Calculated properties

Calculations on a 6-atom Au cluster on β-Si3N4(10-10) with 4.5 NH2 and 4.5 NH per nm² (lowest form found, unreacted with the surface) with r2SCAN+rVV10 (remark: this method missed its lab check) yield an energy per atom relative to the bulk metal of 1.05 eV, a binding energy per atom against free atoms (positive if bound) of 2.77 eV, an energy to split into adsorbed clusters of 4 and 2 atoms of 0.33 eV and an energy to split into adsorbed clusters of 3 and 3 atoms of 1.53 eV. Calculations on a 6-atom Nb cluster on monolayer MoTe2 (lowest form found, unreacted with the surface) with r2SCAN+rVV10 (remark: this method missed its lab check) yield an energy per atom relative to the bulk metal of 2.40 eV, a binding energy per atom against free atoms (positive if bound) of 4.36 eV and an energy to split into adsorbed clusters of 3 and 3 atoms of 4.59 eV. With r2SCAN+rVV10, we obtain for a 6-atom Re cluster on α-cristobalite SiO2(101) with 2.4 OSiMe3 and 2.4 OH per nm² (lowest form found, unreacted with the surface) (remark: this method missed its lab check; may include a change of the surface itself; an atom lies within the surface; rests on an intact structure that is metastable against reacting with the surface) an energy per atom relative to the bulk metal of 3.51 eV, a binding energy per atom against free atoms (positive if bound) of 4.45 eV, an energy to split into adsorbed clusters of 4 and 2 atoms of 7.70 eV and an energy to split into adsorbed clusters of 3 and 3 atoms of 9.02 eV. With DFT (PBEsol), we obtain for a cluster of 4 titanium atoms on the otherwise adsorbate-free (110) face of rutile TiO2 (lowest-energy structure found, unreacted with the surface) (remark: the same calculation in r2SCAN+rVV10 missed its lab check; a larger cell may hold a lower, longer shape; rests on an intact structure that is metastable against reacting with the surface; its magnetic state differs between methods; depends on the slab's thickness) an energy per atom relative to the bulk metal of 0.03 eV and a binding energy per atom against free atoms (positive if bound) of 5.79 eV. Calculations on a 2-atom Nb cluster adsorbed on Si(111) whose top Si atoms each carry one CH3 (lowest-energy structure found, unreacted with the surface) with DFT (PBEsol) (remark: the same calculation in r2SCAN+rVV10 missed its lab check; rests on an intact structure that is metastable against reacting with the surface) yield an energy per atom relative to the bulk metal of 4.76 eV. With rev-vdW-DF2, we obtain for Fe_6 cluster on the clean GaN(10-10) surface (lowest-energy structure found, unreacted with the surface) (remark: the same calculation in r2SCAN+rVV10 missed its lab check; a larger cell may hold a lower, longer shape; the flat form isn't level) an energy per atom relative to the bulk metal of 1.33 eV, a binding energy per atom against free atoms (positive if bound) of 3.71 eV and an energy to split into adsorbed clusters of 3 and 3 atoms of 1.31 eV.